{"formula": "In-Ga-Zn oxide (amorphous, 2:2:1 metal atomic ratio)", "case": "In atom (bonded to 6 O; 2.81 Å from the defect) at interstitial H (charge +1; as a hydroxyl; nearest metals Ga at 2.5 Å, Zn at 2.6 Å, In at 2.8 Å, In at 2.8 Å and In at 3.0 Å)", "xc": "r2SCAN meta-GGA", "remark": "not checked against measurements; a learned potential made the glass; without the cell's charged background, about 0.2 eV higher per unit of positive charge; with the core hole its sign may differ", "initial-state In 1s binding-energy shift (relative to its element's mean in the defect-free film) [eV]": 0.28, "initial-state In 1s binding-energy shift (relative to the same atom without the defect) [eV]": 0.35}
{"formula": "In2O3 in the amorphous phase", "case": "In atom (bonded to 7 O; 3.72 Å from the defect) at an O vacancy (charge 0; the missing O was bonded to 3 In; nearest metals In at 1.8 Å, In at 1.8 Å, In at 2.5 Å, In at 3.4 Å and In at 3.7 Å)", "xc": "r2SCAN meta-GGA", "remark": "not checked against measurements; a learned potential made the glass; with the core hole its sign may differ", "initial-state In 1s binding-energy shift (relative to its element's mean in the defect-free film) [eV]": 0.27, "initial-state In 1s binding-energy shift (relative to the same atom without the defect) [eV]": 0.08}
{"formula": "In-Ga-Zn oxide (amorphous, 2:1:2 metal atomic ratio)", "case": "In atom (bonded to 6 O; 3.11 Å from the defect) at interstitial H (charge +1; as a hydroxyl; nearest metals Zn at 2.4 Å, Zn at 2.5 Å, In at 2.8 Å, Ga at 3.0 Å and In at 3.1 Å)", "xc": "r2SCAN meta-GGA", "remark": "not checked against measurements; a learned potential made the glass; without the cell's charged background, about 0.2 eV higher per unit of positive charge; with the core hole its sign may differ", "initial-state In 1s binding-energy shift (relative to its element's mean in the defect-free film) [eV]": 0.01, "initial-state In 1s binding-energy shift (relative to the same atom without the defect) [eV]": 0.14}
{"formula": "amorphous InGaZnO4", "case": "In atom (bonded to 5 O and 1 H; to 5 O without the defect; 1.79 Å from the defect) at interstitial H (charge -1; as H on metal; nearest metals Zn at 1.7 Å, In at 1.8 Å, Zn at 2.8 Å, In at 2.8 Å and Ga at 2.9 Å)", "xc": "r2SCAN meta-GGA", "remark": "not checked against measurements; a learned potential made the glass; usually not the lowest form at this charge; without the cell's charged background, about 0.2 eV higher per unit of positive charge; with the core hole its sign may differ", "initial-state In 1s binding-energy shift (relative to its element's mean in the defect-free film) [eV]": -0.08, "initial-state In 1s binding-energy shift (relative to the same atom without the defect) [eV]": -0.19}
{"formula": "amorphous InZnO_x (In/Zn = 1/2)", "case": "In atom (bonded to 5 O; 2.75 Å from the defect) at interstitial H (charge -1; as a hydroxyl; nearest metals Zn at 2.3 Å, Zn at 2.4 Å, Zn at 2.5 Å, In at 2.8 Å and Zn at 3.0 Å)", "xc": "r2SCAN meta-GGA", "remark": "not checked against measurements; a learned potential made the glass; metals trap two of the electrons, and in HSE06 such forms are almost never as stable as charge +1; without the cell's charged background, about 0.2 eV higher per unit of positive charge; with the core hole its sign may differ", "initial-state In 1s binding-energy shift (relative to its element's mean in the defect-free film) [eV]": 0.16, "initial-state In 1s binding-energy shift (relative to the same atom without the defect) [eV]": -0.07}
{"formula": "In-Ga-Zn oxide (amorphous, 2:1:1 metal atomic ratio)", "case": "In atom (neighbours O at 2.05, 2.06, 2.25 and 2.47 Å; H at 1.79 Å; nearest metal In at 3.05 Å; 1.79 Å from the defect) at an O vacancy holding two H (charge 0; as two H on metals; the missing O was bonded to 4 In; nearest metals In at 1.9 Å, In at 2.4 Å, In at 2.6 Å, In at 3.5 Å and In at 3.6 Å)", "xc": "r2SCAN meta-GGA", "remark": "not checked against measurements; a learned potential made the glass; includes a lasting rearrangement of the glass; with the core hole its sign may differ", "initial-state In 1s binding-energy shift (relative to its element's mean in the defect-free film) [eV]": 0.84, "initial-state In 1s binding-energy shift (relative to the same atom without the defect) [eV]": 0.57}
{"formula": "amorphous InGaO_x (In/Ga = 3/1)", "case": "In atom (bonded to 6 O; 3.87 Å from the defect) at interstitial H (charge -1; as H on metal; nearest metals In at 1.8 Å, In at 1.9 Å, Ga at 3.1 Å, In at 3.2 Å and In at 3.4 Å)", "xc": "r2SCAN meta-GGA", "remark": "not checked against measurements; a learned potential made the glass; usually not the lowest form at this charge; includes a lasting rearrangement of the glass; without the cell's charged background, about 0.2 eV higher per unit of positive charge; with the core hole its sign may differ", "initial-state In 1s binding-energy shift (relative to its element's mean in the defect-free film) [eV]": -0.44, "initial-state In 1s binding-energy shift (relative to the same atom without the defect) [eV]": -0.24}
{"formula": "In-Ga-Zn oxide (amorphous, 3:1:2 metal atomic ratio)", "case": "In atom (bonded to 4 O; to 5 O without the defect; 2.14 Å from the defect) at an O vacancy (charge 0; the missing O was bonded to 4 In; nearest metals In at 1.7 Å, In at 2.1 Å, In at 2.2 Å, In at 2.4 Å and Ga at 3.4 Å)", "xc": "r2SCAN meta-GGA", "remark": "not checked against measurements; a learned potential made the glass; includes a lasting rearrangement of the glass; with the core hole its sign may differ", "initial-state In 1s binding-energy shift (relative to its element's mean in the defect-free film) [eV]": 0.30, "initial-state In 1s binding-energy shift (relative to the same atom without the defect) [eV]": -0.11}